DFT results

Ti₂AlN (titanium aluminum nitride) [P6₃/mmc, #194], Be diffusing by the vacancy mechanism, occupying the Al lattice site, associated with a missing Al atom by DFT-r2SCAN -> Bader charge of Be in the lowest-energy configuration -0.50 e, magnetic moment of Be in the lowest-energy state 0 μB, relaxation volume in the lowest-energy state -3.1 Å^3, shortest Be-Ti distance in the lowest-energy state 2.80 Å, shortest Be-Al distance in the lowest-energy state 2.91 Å
a-InGaO (In:Ga = 2:1), In atom (bonded to 6 O; 3.00 Å from the defect) at interstitial H (charge +1; as a hydroxyl; nearest metals In at 2.3 Å, In at 2.5 Å, In at 2.8 Å, In at 2.8 Å and In at 2.8 Å) by DFT-r2SCAN (remark: such values missed their lab check, which had only other elements; a learned potential made the glass) -> indium-115 quadrupolar coupling C_Q 191 MHz, EFG tensor asymmetry 0.65
dimerized Si(100) (2×1) fully covered by OH/H pairs, one per dimer, with the OH groups in line along one side of the row, C atom (in a molecule with no bond to the surface; bonded to H, C and N; C-C 1.37 Å, C-N 1.38 Å) of intact adsorbed imidazole, surface coverage 0.85 nm⁻² by r²SCAN ΔSCF on r²SCAN+rVV10 geometries (remark: the surface is metastable, as it has a lower form) -> C 1s binding energy (referenced to the vacuum level of the adsorbate-free surface, calibrated to one measured line) 290.68 eV
zinc-blende gallium arsenide [F-43m, #216], defect pair of an As monovacancy and Ga on the As site (V_As–Ga_As), 0 charge state, S = 1/2, symmetry close to C1 by r²SCAN on HSE06 geometries -> total spin-up minus spin-down population of the As atoms 0.37 electrons, total spin-up minus spin-down population of the Ga atoms 0.63 electrons
niobium disilicide [P6₂22, #180], Ag in solid solution, Δμ_i ≤ 0 and vacancy E_f ≥ 0 as the only bounds on the rich limits, no limits from other compounds by DFT-r2SCAN (remark: not checked against measurements) -> equilibrium activation energy for diffusion by the interstitial mechanism, relative to its most stable site (Nb-rich limit) 4.24 eV, equilibrium activation energy for diffusion by the interstitial mechanism, relative to its most stable site (Si-rich limit) 3.44 eV
interstitial Cl in amorphous In-Zn oxide (In:Zn = 1:1), mean over sites by HSE06 (relaxed in HSE06) + transition-state theory with r²SCAN prefactors (remark: a learned potential made the glass; not checked against measurements; a lower hop is often missed; one hop doesn't show how mobile it is) -> log₁₀(k/s⁻¹) for the lowest-barrier Cl hop to another site, q = -1, 100 °C -4.2, log₁₀(k/s⁻¹) for the lowest-barrier Cl hop to another site, q = -1, 250 °C 0.6, log₁₀(k/s⁻¹) for the lowest-barrier Cl hop to another site, q = -1, 400 °C 3.3
an O vacancy near the interface of amorphous La2O3 on amorphous SiO2, 6.1 Å into the amorphous La2O3 from interface 1, at a site bonded to 4 La by TASK (remark: one site in one model; a nearby site is lower; a lower state of another sort isn't counted; includes a wider rearrangement of the stack; not converged with the cell's size; a lower structure may be missing; the same calculation in HSE06 missed its lab check) -> trap energy E_T − E_V for the +2/+1 transition, with respect to the a-La₂O₃ valence band 2.93 eV
beta-gallium oxide [C2/m, #12], Hg atom occupying a Ga lattice site (Hg_Ga), charge 0, spin 1/2, on the Ga site with 6 O at a mean 2.00 Å, about C1 symmetry, nucleus: O with 2 Ga at 1.82 Å and 1 Hg at 2.10 Å, 2.1 Å from the atom with the most spin by DD-PBE0 on HSE06 geometries -> isotropic hyperfine parameter a for ¹⁷O -65.1 MHz, ¹⁷O anisotropic hfi parameter (A∥ − a)/2 -22.4 MHz, ¹⁷O quadrupole coupling constant 8.13 MHz, net spin within the atom's Voronoi cell 0.132 electrons
alpha-quartz silica, defect pair of a Zr atom occupying a Si lattice site and a S atom occupying an O lattice site (Zr_Si–S_O), charge -1, spin 1/2, about C1 symmetry, nucleus: Zr with 3 O at 1.97 to 2.00 Å and 1 S at 2.47 Å, part of the defect and with the most spin by PBEsol on HSE06 geometries -> net spin within the atom's Voronoi cell 0.547 electrons
amorphous mixed oxide of indium, gallium and zinc in the atomic proportions 2:1:3, O atom (neighbours Zn at 1.90 Å (which has 4 O), Zn at 1.92 Å (4 O), Zn at 1.99 Å (4 O), In at 2.19 Å (5 O)), pristine, quenched model 7, 1 eV broadening, energies calibrated against the measured ZnO peak by r²SCAN with half a core hole (remark: not checked against measurements; a learned potential made the glass) -> σ_peak of the O K-edge absorption (single peak) 1.30 Mb
the gas-phase dissociative ionization e⁻ + Ir(NMe2)2 → Ir(NMe2) + NMe2⁺ (rearranged) + 2 e⁻ by PBE0-D3(BJ)//ωB97X-D3(BJ) (remark: not checked against measurements) -> thermochemical threshold at 0 K 9.25 eV
aluminum nitride [P6₃mc, #186], substitutional As on the N site at a mixed-type threading dislocation with b = a + c, b = 1/3⟨11-23⟩, line direction [0001], slip plane (1-100), lowest-energy core found, one defect every 10.0 Å along the line by HSE06 on r²SCAN geometries (remark: the same calculation in r2SCAN missed its lab check in Si; the core shifts or is rebuilt, so it depends on the defects' spacing; may not be converged with the cell's size) -> defect–dislocation binding energy for q = 0, positive for attraction 3.56 eV, defect–dislocation binding energy for q = +2, positive for attraction 7.04 eV, defect–dislocation binding energy for q = +1, positive for attraction 4.95 eV
amorphous mixed oxide of indium, gallium and zinc in the atomic proportions 10:1:1, Ga atom (bonded to 4 O and 1 H; to 4 O without the defect; 1.97 Å from the defect) at interstitial H (charge -1; as H on metal; nearest metals Zn at 1.9 Å, Ga at 2.0 Å, In at 2.1 Å, In at 3.1 Å and In at 3.1 Å) by HSE06 on r²SCAN geometries (remark: such values missed their lab check; a learned potential made the glass; usually not the lowest form at this charge) -> C_Q (e²qQ/h) of ⁷¹Ga -10.0 MHz
monoclinic zirconia [P2₁/c, #14], defect pair of an O monovacancy and a Ta atom occupying a Zr lattice site (V_O–Ta_Zr), charge -3, on the O site with 3 Zr at 2.05 to 2.16 Å, atom: Zr with 6 O at 2.14 to 2.53 Å and 1 Ta at 2.77 Å, 1.9 Å from the defect by r²SCAN ΔSCF (remark: such values missed their lab check, which had only other elements; less sure, as charge may have moved towards the hole) -> Zr 3d core-level shift relative to the perfect crystal -3.19 eV, ΔE_B(Zr 3d) due to final-state effects (vs. the pristine host) -1.19 eV
amorphous mixed oxide of indium, gallium and zinc in the atomic proportions 2:3:1, In atom (bonded to 5 O; 3.18 Å from the defect) at interstitial H (charge -1; as H on metal; nearest metals In at 1.8 Å, In at 2.1 Å, Ga at 2.7 Å, Ga at 2.8 Å and In at 3.2 Å) by DFT-r2SCAN (remark: such values missed their lab check, which had only other elements; a learned potential made the glass; the structure isn't a minimum in HSE06; usually not the lowest form at this charge; includes a lasting rearrangement of the glass) -> indium-115 quadrupolar coupling C_Q 256 MHz, EFG tensor asymmetry 0.67
bare CoSi2(111), ending in a Si-Co-Si trilayer, surface Si atom (bonded to 3 Co and 3 Si, and to Si of the adsorbate; level with the adsorbate-free surface's top heavy atom) beside intact adsorbed SiI4, coverage 0.91 per nm² by r²SCAN ΔSCF on r²SCAN+rVV10 geometries (remark: its lab check passed, but had no case like this; at best metastable, as a reacted form is lower) -> Si 2p3/2 core-level binding energy relative to E_F (calibrated against one experimental peak) 99.08 eV, ΔBE(Si 2p3/2) vs. the substrate peak -0.31 eV, Si 2p3/2 CLS in the initial-state approximation, relative to the substrate peak -0.15 eV, final-state relaxation term in BE(Si 2p3/2) − BE(substrate Si 2p3/2) -0.16 eV
3C-silicon carbide, defect pair of C on the Si site and an Al atom occupying a Si lattice site (C_Si–Al_Si), 3C polytype, charge 0, spin 1/2, about Cs symmetry, nucleus: C with 4 Si at 1.88 to 1.89 Å, 2.98 Å from the atom with the most spin, mean of 2 alike by PBEsol on HSE06 geometries -> isotropic ¹³C hyperfine coupling constant 5.49 MHz, ¹³C anisotropic hyperfine parameter b (A∥ = a + 2b) 5.09 MHz, net spin within the atom's Voronoi cell 0.047 electrons
bare (110) face of W, one impact of a neutral 50 eV Ar atom, projectile launched 75° from the normal, aimed to miss one top-layer tungsten atom by 1.79 Å and another by 1.24 Å, 0 K substrate, taken when the projectile feels the strongest force by r²SCAN molecular dynamics (remark: one trajectory, not a mean) -> net force on the projectile 11.2 eV/Å, projectile distance to the closest tungsten atom 2.04 Å, projectile position along the inward surface normal, with the highest host atom as zero -1.96 Å, projectile kinetic energy 46.72 eV
a-GaZnO (Ga:Zn = 1:2), O atom (of a hydroxyl; neighbours Zn at 1.94 Å (which has 4 O), Zn at 2.04 Å (4 O), Zn at 2.14 Å (4 O); H at 0.971 Å; 0.97 Å from the defect) at an O vacancy holding two H (charge +2; as one H on metal and a hydroxyl; the missing O was bonded to 1 Ga and 3 Zn; nearest metals Ga at 1.7 Å, Zn at 2.1 Å, Zn at 2.3 Å, Zn at 2.9 Å and Ga at 3.4 Å) by DFT-r2SCAN (remark: not checked against measurements; a learned potential made the glass; without the cell's charged background, about 0.2 eV higher per unit of positive charge; with the core hole its sign may differ) -> initial-state O 1s core-level binding energy shift relative to the O average in the defect-free film 1.29 eV, initial-state O 1s core-level shift (CLS) from the same atom's binding energy in the pristine structure 2.17 eV
monoclinic hafnium oxide, defect pair of a Nb atom occupying a Hf lattice site and an In atom occupying a Hf lattice site (Nb_Hf–In_Hf), +1 charge state, S = 1/2, symmetry close to C1 by r²SCAN on HSE06 geometries -> total spin-up minus spin-down population of the Hf atoms -0.04 electrons, total spin-up minus spin-down population of the In atoms 0.00 electrons, total spin-up minus spin-down population of the Nb atoms 0.00 electrons, total spin-up minus spin-down population of the O atoms 1.04 electrons
amorphous mixed oxide of indium, gallium and zinc in the atomic proportions 1:4:1, O atom (bonded to 1 In and 2 Ga; 3.87 Å from the defect) at an O vacancy (charge 0; the missing O was bonded to 1 In and 2 Ga; nearest metals Ga at 1.8 Å, In at 1.8 Å, Ga at 2.6 Å, Ga at 3.3 Å and Ga at 3.3 Å) by DFT-r2SCAN (remark: not checked against measurements; a learned potential made the glass; with the core hole its sign may differ) -> initial-state O 1s core-level binding energy shift relative to the O average in the defect-free film 0.43 eV, initial-state O 1s core-level shift (CLS) from the same atom's binding energy in the pristine structure -0.10 eV
β-Si3N4(0001) with 6.0 NH2 and 6.0 NH per nm², band of the bend of NH bonded to two Si (the 3rd highest in wavenumber of 3 such; one mode per cell) at the reacting site after the step N-HfCl3* + NH3 → N-HfCl2(NH2)* + HCl (earlier: HfCl4 binds at N-H and loses Cl as HCl), 1.5 nm² cell by DFT-PBEsol (remark: such values missed their lab check in r2SCAN+rVV10; the product may have lower forms; less sure, as it couples to atoms that were held) -> ω_harm 705 1/cm
cyclo[CCHCHCHCH](a) → cyclo[CCCHCHCH](a) + H(a) step on a Ni₂Al₃(10-11) slab with Al termination by optB88-vdW//rev-vdW-DF2 (remark: not checked against measurements) -> reaction energy at infinite separation of the adsorbed species -0.41 eV
HCOO* on Ru(10-15) at an acac precoverage of 1.8 nm⁻², 1.69 nm² cell, acac: acetylacetonate by optB88-vdW//rev-vdW-DF2 (remark: the same calculation in rev-vdW-DF2 missed its lab check on clean surfaces; the clean surface's cell may differ in width) -> ΔΔE_ads vs. clean surface (positive = weaker binding) -0.12 eV
the aqueous cleavage of the Ge-Se bond of GeH2(OH)-SeGeH3 (a cluster model of GeSe) by water, 3 further explicit waters, in pure water, direct path with no adduct by ωB97M-V/C-PCM//B3LYP-D4 (remark: this method missed its lab check) -> activation free energy at 25 °C (largest rise from the reactants or any earlier minimum) 79.9 kJ/mol, base-10 logarithm of the per-bond Eyring rate (s⁻¹) in neat water at 25 °C -1.2
isolated Al adatom on Cu(100) under 3% biaxial compressive strain by transition-state theory on PBEsol with r²SCAN+rVV10's prefactor (remark: not checked against measurements; the prefactor is assumed, and may be tenfold off) -> single-path rate of place exchange between adatom and surface atom at 25 °C 0.018 s⁻¹, single-path rate of place exchange between adatom and surface atom at 100 °C 15 s⁻¹, single-path rate of place exchange between adatom and surface atom at 250 °C 33000 s⁻¹, single-path rate of place exchange between adatom and surface atom at 400 °C 2.3e+06 s⁻¹
Ta–O bond cleavage in TaO(OH)₂-OTaO(OH)₂ (a cluster model of Ta₂O₅) by HF in aqueous solution, 6 additional explicit water molecules, 1 M etchant, pathway in which the metal first binds the incoming group by ωB97M-V/SMD//B3LYP-D4 (remark: this method missed its lab check; the metal has fewer neighbors than in many solids, so may react far more easily than its film; the metal may hold too few waters; ωB97M-V's barriers on metals are below measured ones; forms with a further bridge, which can be much lower, were left out) -> contribution of the gas-phase electronic energy to Δ‡G at T = 25 °C 124.6 kJ/mol, continuum solvation term of the activation Gibbs energy ΔG‡ at 25 °C -58.1 kJ/mol, ZPE correction to the activation free energy at 25 °C -0.5 kJ/mol, ΔH‡_thermal (25 °C, excl. ZPE) -0.3 kJ/mol, entropy term (-TΔS) of the free energy barrier at 25 °C -3.1 kJ/mol
cyclo[C(CHCHO)CHCHCHCH]* → cyclo[C(CHCO)CHCHCHCH]* + H* on Rh(100) by rev-vdW-DF2 (remark: this method missed its lab check) -> barrier height from the adsorbed reactant to the transition state 0.56 eV, TS energy vs. gas-phase reactant -4.34 eV
bare Pt(111), surface Pt atom (bonded to 9 Pt, and to Cl of the adsorbate; level with the adsorbate-free surface's top heavy atom; one of 6 alike) beside the adsorbed product of the step SiH2Cl* → SiH2* + Cl* (earlier: SiH2Cl2 dissociates at its bond to Cl), coverage 0.94 per nm² by r²SCAN on r²SCAN+rVV10 geometries (remark: the program warned about the relaxation's electronic state; the product may have lower forms) -> net Bader charge of the platinum atom in the ground state 0.06 e, Bader atomic charge q(Pt) in the core-hole final state, hole charge counted 0.10 e, peak-to-peak variation of the initial-state platinum 4f7/2 shift among like atoms 0.11 eV
rutile tin dioxide, defect pair of a Ta atom occupying a Sn lattice site and an Al atom occupying a Sn lattice site (Ta_Sn–Al_Sn), charge +1, spin 1/2, about Cs symmetry, nucleus: Sn with 6 O at 2.07 to 2.08 Å, 4.6 Å from the atom with the most spin by PBEsol on HSE06 geometries (remark: the isotropic part lacks core polarization) -> isotropic ¹¹⁹Sn hyperfine coupling constant A_iso 34.6 MHz, anisotropic ¹¹⁹Sn hyperfine coupling constant b (A∥ = a + 2b) 0.53 MHz
boron nitride [F-43m, #216], recoil event initiated on the nitrogen sublattice, PKA bonded to 4 B, 184-atom supercell, T = 0 K, recoil about 3° off [111] and 68° from the direction to a bonded neighbor, impact parameter 0.2 Å with the B atom 4.7 Å ahead, single trajectory at a PKA energy of 32.6 eV by r²SCAN molecular dynamics -> potential energy increase ΔU with respect to the ideal lattice after 25.94 fs 22.31 eV, potential energy increase ΔU with respect to the ideal lattice after 40.53 fs 23.61 eV, potential energy increase ΔU with respect to the ideal lattice after 59.74 fs 22.86 eV, potential energy increase ΔU with respect to the ideal lattice after 87.04 fs 22.39 eV, potential energy increase ΔU with respect to the ideal lattice after 130.66 fs 20.57 eV
ZrN [Fm-3m], Os migration by the interstitial mechanism by optB86b-vdW on r²SCAN geometries (remark: not checked against measurements) -> 3D migration barrier 0.44 eV, highest saddle-point energy along the Os diffusion path relative to bulk Os 10.40 eV, energy cost of the true interstitial over the most stable form, where it replaces a host atom on its site 0.00 eV, diffusion barrier between interstitial sites, excluding paths that rest on a host atom's site 0.44 eV